Simulation summary

## Sr2Mg5Si3 [P4mm]
HSE06 results
electronic density of states near the Fermi level (within about 0.2 eV): 0.188 states/eV per atom

## SnAu2SbBi2 [Cm]
PBEsol results
electronic density of states near the Fermi level (within about 0.2 eV): 0.323 states/eV per atom

## Hf2IrSi2 [C2/m], at 8 GPa
r2SCAN results
electronic density of states near the Fermi level (within about 0.2 eV): 0.413 states/eV per atom

## LaIrPd [Imma]
HSE06 results
electronic density of states near the Fermi level (within about 0.2 eV): 0.466 states/eV per atom

## Pd4Al [I4/m], on the lattice of Ni4Al
LDA results
electronic density of states near the Fermi level (within about 0.2 eV): 0.437 states/eV per atom

## Pt5CuP [P4/mmm], +0.75% biaxial strain in the (001) plane
r2SCAN-L results
electronic density of states near the Fermi level (within about 0.2 eV): 0.779 states/eV per atom

## C15 NbCr2, +2% uniaxial strain along [110]
TM results
electronic density of states near the Fermi level (within about 0.2 eV): 1.087 states/eV per atom

## Hg3Be2Se4Te [Imm2], on the lattice of Cd3Be2Se4Te
PBEsol results
electronic density of states near the Fermi level (within about 0.2 eV): 0.028 states/eV per atom

## Zn3Lu4Ga [P4/mmm]
PBEsol results
electronic density of states near the Fermi level (within about 0.2 eV): 0.684 states/eV per atom

## Mn3AlTe6 [Pm]
v2-sregTM results
electronic density of states near the Fermi level (within about 0.2 eV): 0.383 states/eV per atom
near-EF spin polarization: 46.95 %
maximum local spin moment: 3.572 μB

## Ni2AuAl [P4/mmm]
PBEsol results
electronic density of states near the Fermi level (within about 0.2 eV): 0.520 states/eV per atom
Fermi-surface average of vF: 4.758 10⁵ m/s

## vanadium monoxide (VO) [P4/nmm]
r2SCAN results
electronic density of states near the Fermi level (within about 0.2 eV): 0.674 states/eV per atom
Fermi-surface average of vF: 3.796 10⁵ m/s

## Si5CSn4 [R3m], +1% biaxial strain in the (11-20) plane, other dimensions held
r2SCAN results
electronic density of states near the Fermi level (within about 0.2 eV): 0.065 states/eV per atom
elastic strain energy: 2.597 meV per atom
average in-plane stress (tensile positive): 1.788 GPa

## Ru7Rh2Ni [P3m1], -4.5% biaxial strain in the (0001) plane, other dimensions held
HSE06 results
electronic density of states near the Fermi level (within about 0.2 eV): 0.615 states/eV per atom
elastic strain energy: 152.0 meV per atom
average in-plane stress (tensile positive): -47.19 GPa

## Ir2InB [Cmcm], +1% uniaxial strain along [010]
mBEEF results
remark: doubtful: the average over energy may be far from the value at the Fermi level itself, and can even change the other way
electronic density of states near the Fermi level (within about 0.2 eV): 0.306 states/eV per atom

## Pt3Ni [P4/mmm], +1.6% uniaxial strain along [001], other dimensions held
PBEsol+SOC results
electronic density of states near the Fermi level (within about 0.2 eV): 1.541 states/eV per atom
maximum local spin moment: 0.657 μB
maximum absolute local orbital moment: 0.050 μB